Simulation summary

Ru(C2H5)Cl(CO)3 surface species on a RuAl(100) slab with aluminum termination by rev-vdW-DF2 (remark: some starts fell apart, so it may be short-lived) -> net Bader charge on the adsorbate -2.13 e, work function change on adsorption (one adsorbate per 1.61 nm²) 0.91 eV, highest harmonic wavenumber of the adsorbate 3032 cm-1
breaking of the silicon-silicon bond in Si(OH)3-SiH3 (a molecular model of silicon) by HF under aqueous conditions, no further explicit waters, etchant at 1 mol/L, an alternative to the lowest path found, dissociative path by ωB97M-V/C-PCM//B3LYP-D4 (remark: this method missed its lab check) -> Gibbs energy barrier at 25 °C (largest rise from the reactants or any minimum reached first) 178.4 kJ/mol
MeNH2 adsorbed on β-Si3N4(0001) with 6.0 NH2 and 6.0 NH per nm², intact molecule, surface coverage 0.67 nm^-2 by RPBE-D3//r2SCAN+rVV10 (remark: not checked against measurements) -> adsorption energy (negative if bound) -0.36 eV
amorphous In-Ga-Zn oxide (In:Ga:Zn = 1:3:6), O atom (neighbours Ga at 1.89 Å (which has 3 O), Zn at 1.95 Å (4 O), Zn at 1.98 Å (3 O), Zn at 2.24 Å (5 O); 2.9 Å from the defect) at an O vacancy (charge +1; the missing O was bonded to 2 Ga and 2 Zn; nearest metals Ga at 1.8 Å, Zn at 2.2 Å, Zn at 2.4 Å, Ga at 3.0 Å and Zn at 3.1 Å) by LAK on r2SCAN geometries (remark: not checked against measurements; a learned potential made the glass; it may ionize in a larger cell; this form is never the stable one in HSE06) -> isotropic ¹⁷O hyperfine coupling -87.0 MHz, principal ¹⁷O hyperfine value (smallest in size) -75.0 MHz, principal ¹⁷O hyperfine value (middle in size) -75.0 MHz, principal ¹⁷O hyperfine value (largest in size) -112 MHz
solute Cl at the Σ9 (111)/(-1-15) asymmetric grain boundary ([1-10] tilt axis) in fcc copper, 1 solute atom per 1.00 nm² by RPBE (remark: the same calculation in r2SCAN missed its lab check) -> segregation energy from a substitutional site in bulk Cu (negative if bound) (most stable site) -0.62 eV
lone Al ad-atom directly on NiAl(110), with no layer in between by transition-state theory on r2SCAN+rVV10 (remark: this method missed its lab check on barriers; the prefactor is assumed, and may be tenfold off) -> rate per path of hopping in the easiest direction (25 °C) 1.3e+06 s⁻¹, rate per path of hopping in the easiest direction (100 °C) 2.6e+07 s⁻¹, rate per path of hopping in the easiest direction (250 °C) 8e+08 s⁻¹, rate per path of hopping in the easiest direction (400 °C) 5.3e+09 s⁻¹
α-cristobalite SiO2(101) with 4.9 single silanols per nm², band of the O-H stretch of OH bonded to two Hf (one mode per cell) at the reacting site after the step Hf-O-H* + HfCl4 → Hf-O-HfCl3* + HCl (earlier: HfCl4 binds at O-H and loses Cl as HCl, then H2O replaces the grafted group's Cl with OH, releasing HCl (three times)), 1.6 nm² cell by PBEsol (remark: not checked against measurements; the product may have lower forms) -> infrared intensity (per cell, field normal to the surface) 0.5 km/mol
gas-phase dissociation GaH3(thf) → GaH3 + THF, thf: tetrahydrofuran by r2SCAN-D4//ωB97X-D3(BJ) (remark: not checked against measurements) -> bond dissociation energy at 0 K 0.75 eV